DFT results

With DFT-LDA, we obtain for the rhombohedral PbSnO3 (11-20) surface (R-3, No. 148) (8.2-Å-thick slab) (remark: doubtful: it includes the strain energy of another functional's geometry) a surface energy of 0.81 J/m2.
With r2SCAN+rVV10, we obtain for the (110) surface of Ge2C (I41/amd) (14.7 Å film) (remark: doubtful: it includes the strain energy of another functional's geometry) a surface energy of 1.46 J/m2.
Calculations on the monoclinic Zn2Ga2Al3 (100) surface (C2/m, No. 12) (11.4-Å-thick slab) with DFT (PBEsol) yield a surface energy of 0.91 J/m2.
With HSE06 hybrid DFT, we obtain for the (100) surface of SrAg5In (I-4m2) (7.2 Å film) (remark: doubtful: it includes the strain energy of another functional's geometry) a surface energy of 0.74 J/m2.
Calculations on the orthorhombic BaInP (100) surface (Pnma, No. 62) (7.6-Å-thick slab) with HSE06 hybrid DFT (remark: doubtful: it includes the strain energy of another functional's geometry) yield a surface energy of 0.75 J/m2.
With BLYP, we obtain for the tetragonal LaIrGa3 (100) surface (I4mm, No. 107) (8.6-Å-thick slab) (remark: doubtful: it includes the strain energy of another functional's geometry) a surface energy of 0.72 J/m2.
With MACE-MPA-0 (machine-learned potential), we obtain for the orthorhombic Ir2NiCu2Al5 (010) surface (Amm2, No. 38) (6.3-Å-thick slab) a surface energy of 1.41 J/m2.
In experiments on ZnTe (F-43m), the surface energy is 0.56 J/m² ((110) face, fracture energy, fracture experiments). Calculations on the tetragonal ZnTe (100) surface (P4_2/mnm, No. 136) (11.1-Å-thick slab) with HSE06 hybrid DFT yield a surface energy of 0.16 J/m2.
Calculations on the rhombohedral Au7Ag6 (10-11) surface (R-3m, No. 166) (9.3-Å-thick slab) with HSE06 hybrid DFT (remark: doubtful: it includes the strain energy of another functional's geometry) yield a surface energy of 0.76 J/m2.
Calculations on the (100) surface of MgZn3O4 (C2/m) (11.0 Å film) with HSE06 hybrid DFT yield a surface energy of 0.68 J/m2.
Calculations on the hexagonal VSn2 (0001) surface (P6_222, No. 180) (12.1-Å-thick slab) with MACE-MPA-0 (machine-learned potential) yield a surface energy of 0.56 J/m2.
With DFT (PBEsol), we obtain for the (110) surface of CaSnO3 (Cmcm) (9.0 Å film) a surface energy of 1.55 J/m2.